{"formula": "CsLa₂CuSe₄", "sg": "Cmcm", "xc": "HSE06", "calculated band gap [eV]": 1.8}
{"formula": "BaSrNI", "sg": "R3̄m", "xc": "HSE06", "calculated band gap [eV]": 2.0}